Chevrel-phase HgMo$_6$Se$_8$; r2SCAN (remark: the magnetic order is undecided); maximum magnetic moment on an individual atom: 0.16 Bohr magnetons; μ$_{0M}$: 0.06 T; abs(P(E$_F$)): 8 %; magnetic energy difference ΔE = E$_{other}$ − E$_{FM}$ (lowest-energy other order): 2 meV per magnetic atom
Cs$_5$SbI$_2$ (space group P4/mmm); optB86b-vdW; enthalpy of formation: -0.97 eV per atom